Simulation summary

When Rb2NaNpS4 in P2/m is calculated with r2SCAN+rVV10, the electron effective mass m* is 9.50 mₑ.
When C18H12O14Y2 in P-1 is calculated with r2SCAN+rVV10, the electron effective mass m* is 3.70 mₑ.
We ran r2SCAN meta-GGA on CuInAl4S8 in R3m and found that its electron effective mass m* is 0.48 mₑ.
When K3AmF8 in I4/mmm is calculated with r2SCAN meta-GGA, the electron effective mass m* is 26.00 mₑ.
When AlSiSe3 in P-31m is calculated with r2SCAN+rVV10, the electron effective mass m* is 0.19 mₑ.
When C13H8AuN3S2 in C2 is calculated with r2SCAN+rVV10, the electron effective mass m* is 10.00 mₑ.
We ran r2SCAN+rVV10 on FrLuHgS3 in Cmcm and found that its electron effective mass m* is 0.34 mₑ.
We ran r2SCAN+rVV10 on SnNbI6 in C2/m and found that its electron effective mass m* is 3.00 mₑ.
We ran r2SCAN+rVV10 on KAgZnCl5 in C2/c and found that its electron effective mass m* is 0.82 mₑ.
When Fe3Te3O9(TeO3) in P21/c is calculated with r2SCAN+U, the electron effective mass m* is 34.00 mₑ.
We ran r2SCAN meta-GGA on Na2Zn3F8 in C2/m and found that its electron effective mass m* is 0.56 mₑ.
When CsCaAsO4 in P21/m is calculated with r2SCAN meta-GGA, the electron effective mass m* is 0.48 mₑ.